Simulation summary

rVV10 predicts that C18H8N4S2 (C2/m) (at 1 GPa) (remark: doubtful: the cell isn't fully relaxed) has a theoretical smallest direct gap of 0.558 eV.